With rev-vdW-DF2 on r²SCAN+rVV10 geometries, we obtain for one Pd atom on free-standing monolayer 1T-SnS2 with two S vacancies, one in each face and as close as they can be (remark: the same calculation in r2SCAN+rVV10 missed its lab check) a binding energy (at its deepest site, against the free atom, positive if bound) of 4.29 eV, an energy relative to the free atom (at the transition state for passing through) of -2.87 eV, an energy relative to an adatom on the pristine sheet (at its deepest site) of -0.96 eV and an energy relative to an adatom on the pristine sheet (at the transition state for passing through) of 0.46 eV.
With ωB97X-D3(BJ), we obtain for gaseous GaH(NH2)2⁻ (doublet, anion of: diamidohydridogallium) (remark: the ion is at best metastable) a Ga-H distance (center to ligand) of 1.620 Å, a Ga-N distance (center to ligand) of 1.932 Å, a smallest H-Ga-N angle of 110 degrees, a largest H-Ga-N angle of 114 degrees and a N-Ga-N angle of 107 degrees.
Calculations on the gas-phase reaction AlH3(NH3) → AlH3 + NH3 with a collision-limit estimate on CCSD(T)//PBE0-D3(BJ) (remark: not checked against measurements) yield a log10 of an upper bound on the high-pressure rate constant in s⁻¹ (200 °C) of 4.4, a log10 of an upper bound on the high-pressure rate constant in s⁻¹ (300 °C) of 6.5 and a log10 of an upper bound on the high-pressure rate constant in s⁻¹ (400 °C) of 8.0.
Calculations on an O atom (bonded to 1 In, 2 Ga and 1 Zn at 1.86 to 2.42 Å) in amorphous In-Ga-Zn oxide (In:Ga:Zn = 4:2:3) (defect-free, quenched sample 3) with HSE06 on r²SCAN geometries (remark: such values missed their lab check; a learned potential made the glass) yield a quadrupole coupling C_Q of ¹⁷O of -1.57 MHz.
With CCSD(T)//ωB97X-D3(BJ), we obtain for the gas-phase dissociative electron attachment e⁻ + 1,3-C4F6 → C2F3⁻ + C2F3 (parent molecule: hexafluoro-1,3-butadiene) (remark: not checked against measurements) a thermochemical threshold energy at 0 K of 3.05 eV.
With transition-state theory on rev-vdW-DF2//r²SCAN+rVV10, we obtain for the reaction [C6H6N]* + MoOCl4 → Cl* + [C6H6N]MoOCl3 at a full inhibitor layer of aniline (bound by aniline → C6H6N* + ½ H2; 4.5 per nm²) on clean TiN(100) (at a gas pressure of 10 Pa, in a 1.78 nm² simulation cell) (remark: not checked against measurements; an unconfirmed saddle; other bonds change too; with estimated vibrations) a log10 of the reverse rate constant in s⁻¹ (400 °C) of 8.4 and a log10 of the reaction probability per collision (400 °C) of -7.0.
With transition-state theory on ωB97M-V//r²SCAN+rVV10, we obtain for the etch step (*O)(*Si)(*SiH)SiF + HF(g) → (*O)(*SiH)SiF2 + *SiH (HF breaking the Si-Si back bond; O inserted in one of its back bonds) on Si(100)-(2×1) passivated with one H per dimer atom (two per dimer) (1.18 nm² surface cell) (remark: r2SCAN+rVV10 missed its lab check on barriers) a log10 of the rate of crossing the barrier in s⁻¹ (from the gas at 1 Torr, per free site, 25 °C) of -19.9, a log10 of the rate of crossing the barrier in s⁻¹ (from the gas at 1 Torr, per free site, 250 °C) of -10.0, a log10 of the rate of crossing the barrier in s⁻¹ (from the gas at 1 Torr, per free site, 600 °C) of -4.7, a log10 of the rate constant of crossing the barrier in s⁻¹ (from the adsorbed state, 25 °C) of -16.2, a log10 of the rate constant of crossing the barrier in s⁻¹ (from the adsorbed state, 250 °C) of -3.9 and a log10 of the rate constant of crossing the barrier in s⁻¹ (from the adsorbed state, 600 °C) of 2.7.
Calculations on the gas-phase dissociation Rh(chd) → Rh + chd (chd: 1,3-cyclohexadiene) with PBE0-D3(BJ)//ωB97X-D3(BJ) (remark: not checked against measurements; a ground state's spin is unsure; an atom's spin-orbit lowering may be too small) yield a bond dissociation energy at 0 K of 1.96 eV.
Calculations on the reactant complex of the gas-phase oxidative addition Co(CH2CHCH2)(CO)2 + Si2H6 → Co(CH2CHCH2)(SiH3)2(CO)2 (singlet) with ωB97M-V//ωB97X-D3(BJ) (remark: not checked against measurements) yield an enthalpy at 298 K relative to the separated reactants of -33.2 kJ/mol.
Calculations on Cu3Au-type Pt3Zn (r2SCAN-relaxed structure) with r2SCAN yield a mean Fermi velocity of 5.94 ×10⁵ m/s.
With HSE06 on r²SCAN geometries, we obtain for an O atom (bonded to 2 Ga and 1 Zn; 2.76 Å from the defect) at interstitial H (charge -1; as H on metal; nearest metals In at 1.8 Å, Ga at 3.0 Å, Ga at 3.0 Å, In at 3.0 Å and Zn at 3.1 Å) in a-InGaZnO4 at a low density of 4.75 g/cm³ (remark: such values missed their lab check; a learned potential made the glass; usually not the lowest form at this charge) a quadrupole coupling C_Q of ¹⁷O of 5.38 MHz.
With ωB97M-V//ωB97X-D3(BJ), we obtain for gaseous Ta(SiMe3)Cl4 (name: tetrachloro(trimethylsilyl)tantalum) a share of the orbital emptied by vertical ionization that lies outside the free atoms' occupied shells of 4 % and a root-mean-square radius of the orbital emptied by vertical ionization of 2.0 Å.
Calculations on the decomposition of surface-bound Al(CH3)Cl2 to surface-bound Al(CH3)Cl and chlorine adatom on Rh(211) with RPBE//rev-vdW-DF2 (remark: this method puts whole depositions too far uphill) yield a reaction energy (each species adsorbed separately) of -0.44 eV.
With one-shot HSE06 on r²SCAN+rVV10 orbitals and geometries, we obtain for a free-standing (111) slab of polar orthorhombic (Pca21) ZrO2 with 5 cation layers (polarization along c, HF adsorbed on both sides, 4 per side per 46 Å² surface cell) (remark: this method missed its lab check; some molecules are loosely bound and turn easily; sensitive to the arrangement of H; the k-mesh can miss a band edge) an ionisation energy (from the bulk band edge, polarization's positive face) of 7.33 eV and an ionisation energy (from the bulk band edge, polarization's negative face) of 9.59 eV.
Calculations on F2 precursor or reactant on an unpassivated monoclinic HfO2(-111) surface (coverage 0.76 per nm², reacted: split into 2 × F (on Hf), 1 F-F bond opened) with r²SCAN+rVV10 yield a shortest bond from adsorbate F to surface Hf of 2.05 Å.
With ωB97X-D3(BJ), we obtain for gaseous AlMe2Cl (name: chlorodimethylaluminium (DMAC)) a Hirshfeld charge on the Al atom of 0.58 e, a Hirshfeld charge on each methyl ligand of -0.17 e and a Hirshfeld charge on the Cl atom of -0.24 e.
With PBEsol + dilute-defect thermodynamics with r²SCAN vibrations, we obtain for the point defect W_Al in Al5W (P6322, No. 182) (6-fold Wyckoff position with .2. symmetry) (remark: not checked against measurements) a log10 of the equilibrium concentration per lattice site at 400 °C (stoichiometric crystal) of -13.0, a log10 of the equilibrium concentration per lattice site at 400 °C (0.2 at.% excess Al) of -20.7 and a log10 of the equilibrium concentration per lattice site at 400 °C (0.2 at.% excess W) of -4.9.
Calculations on the F–vacancy complex in Ti (P63/mmc, No. 194) (fluorine uptake from gaseous F2 at a site bordered by 5 Ti, counting the cost of creating the vacancy) with RPBE on rescaled r²SCAN geometries (remark: not checked against measurements) yield a solution energy (without zero-point energy) of -1.68 eV and a solution energy (with zero-point energy from r2SCAN) of -1.65 eV.
Calculations on Al(CH3CH(CH2)CH3)I(ads) on Al3Sc(111) (Al/Sc-terminated) with optB88-vdW//rev-vdW-DF2 (remark: the same calculation in rev-vdW-DF2 missed its lab check) yield a formation energy (against Al(s), CH4(g), HI(g) and H2(g)) of -0.25 eV.
Calculations on planar-constrained hexagonal h-Al0.75Sc0.25N with 12.5% of the cations replaced by Gd (stress-free, Al30Sc12Gd6N48 SQS supercell, one configuration) with LDA (remark: not checked against measurements) yield a lattice constant a of 3.468 Å and a lattice constant c of 4.344 Å.
Calculations on interstitial Cl in amorphous In-Ga-Zn oxide (In:Ga:Zn = 4:1:1) (charge -1, as a chloride ion, with Cl bonded to In at 2.59 Å, In at 2.72 Å, In at 2.72 Å) with r2SCAN (remark: a learned potential made the glass) yield a highest harmonic wavenumber of the defect's atoms, with the host held of 259 cm-1 and a Bader charge of that Cl of -0.69 e.
Calculations on the point defect F_i in anatase TiO2 (I41/amd, No. 141) with HSE06 (remark: a lower state may be missing; the carriers may be the host's own; a charge may not be stable; the guest may have taken a host atom's site; this method missed its lab check) yield a highest stable charge of 3 e.
Calculations on the reaction MoCl4* → MoCl3* + Cl* (further dissociation; following MoCl5 → MoCl4* + Cl*; the grafted Mo is bonded to four W of the surface) on bare W(110) (1.13 nm² cell) with rev-vdW-DF2//r²SCAN+rVV10 (remark: not checked against measurements) yield an activation barrier of 0.07 eV.
Calculations on CoSi2 (Fm-3m, No. 225) (fluorite-type structure, in uniaxial strain normal to (100), lateral lattice held) with r2SCAN (remark: run without spin, though a magnetic state lies lower at the highest stress) yield a strain energy (at 1.2% tensile strain) of 1.3 meV/atom, a strain energy (at 3% tensile strain) of 8.4 meV/atom, a strain energy (at 6% tensile strain) of 31.9 meV/atom, a strain energy (at 9% tensile strain) of 67.6 meV/atom, a strain energy (at 12% tensile strain) of 113.3 meV/atom and a strain energy (at 15% tensile strain) of 167.1 meV/atom.